Calculated properties

With RPBE on r²SCAN geometries, we obtain for Mg substituting for Cu in amorphous Cu50Ta50 (averaged over the different sites) (remark: not checked against measurements; a learned potential made the glass; only 2 sites gave a value; sites were chosen for an easy hop of the host's atom) a binding energy to a neighbouring Cu vacancy (positive if they attract) of 0.29 eV.
Calculations on Al substituting for Cu in amorphous Cu50Zr50 (averaged over the different sites) with PBEsol on r²SCAN geometries (remark: not checked against measurements; a learned potential made the glass; only 1 site gave a value; sites were chosen for an easy hop of the host's atom) yield a binding energy to a neighbouring Cu vacancy (positive if they attract) of 0.05 eV.
With RPBE on r²SCAN geometries, we obtain for Si on Cu's site in amorphous Cu50Ta50 (mean over sites) (remark: not checked against measurements; a learned potential made the glass; only 2 sites gave a value; sites were chosen for an easy hop of the host's atom) a binding energy to a neighbouring Cu vacancy (positive if they attract) of 0.22 eV and a barrier to hop into a neighbouring Cu vacancy of 0.77 eV.
With PBEsol on r²SCAN geometries, we obtain for Mo substituting for Cu in amorphous Cu50Zr50 (averaged over the different sites) (remark: not checked against measurements; a learned potential made the glass; some hops differ from the host atom's; only 1 site gave a value; sites were chosen for an easy hop of the host's atom) a binding energy to a neighbouring Cu vacancy (positive if they attract) of 0.26 eV.
With RPBE on r²SCAN geometries, we obtain for Ir substituting for Cu in amorphous Cu50Ta50 (averaged over the different sites) (remark: not checked against measurements; a learned potential made the glass; only 2 sites gave a value; sites were chosen for an easy hop of the host's atom) a binding energy to a neighbouring Cu vacancy (positive if they attract) of 0.06 eV and a barrier to hop into a neighbouring Cu vacancy of 0.82 eV.
Calculations on Mo substituting for Cu in amorphous Cu50Ta50 (averaged over the different sites) with RPBE on r²SCAN geometries (remark: not checked against measurements; a learned potential made the glass; some hops differ from the host atom's; only 2 sites gave a value; sites were chosen for an easy hop of the host's atom) yield a binding energy to a neighbouring Cu vacancy (positive if they attract) of 0.34 eV.
Calculations on Na substituting for Cu in amorphous Cu50Ta50 (averaged over the different sites) with RPBE on r²SCAN geometries (remark: not checked against measurements; a learned potential made the glass; only 2 sites gave a value; sites were chosen for an easy hop of the host's atom) yield a binding energy to a neighbouring Cu vacancy (positive if they attract) of 0.43 eV.
With PBEsol on r²SCAN geometries, we obtain for Ag substituting for Cu in amorphous Cu50Zr50 (averaged over the different sites) (remark: not checked against measurements; a learned potential made the glass; only 2 sites gave a value; sites were chosen for an easy hop of the host's atom) a binding energy to a neighbouring Cu vacancy (positive if they attract) of 0.07 eV.